* GaO4Rb2Sc (space group P2/m): PBEsol ΔH_f -2.17 eV atom⁻¹
* Al4Cr3Cu4W (space group I4mm): MACE-MPA-0 (machine-learned potential) ΔH_f -0.12 eV atom⁻¹
* AuGeSb (space group P213): r2SCAN+rVV10 (remark: doubtful: it includes the strain energy of another functional's geometry) ΔH_f 0.00 eV atom⁻¹
* AgSbSn2 (space group R3m): r2SCAN+SOC (remark: doubtful: it includes the strain energy of another functional's geometry) ΔH_f 0.17 eV atom⁻¹
* Al2Na2SSe3 (space group P1): MS2 (remark: doubtful: it includes the strain energy of another functional's geometry) ΔH_f -1.17 eV atom⁻¹
* Zr2Nb2CoIrSi4 (space group C222): r2SCAN ΔH_f -0.53 eV atom⁻¹
* Ba2CaPb3S6 (space group C2/m): PBEsol ΔH_f -1.34 eV atom⁻¹
* Ni2RuW (space group I4/mmm): HSE06 (remark: doubtful: it includes the strain energy of another functional's geometry) ΔH_f 0.09 eV atom⁻¹
* Ca3P2Sr (space group R-3m): HSE06+D3(BJ) ΔH_f -0.93 eV atom⁻¹
* Ti2MoSi (space group P42/mmc): BEEF-vdW (remark: doubtful: it includes the strain energy of another functional's geometry) ΔH_f -0.42 eV atom⁻¹
* Pb2Sn2ZnTe5 (space group P3m1): LDA (remark: doubtful: it includes the strain energy of another functional's geometry) ΔH_f -0.27 eV atom⁻¹
* GePbSn (space group P3m1): vdW-DF3-opt2 ΔH_f 0.24 eV atom⁻¹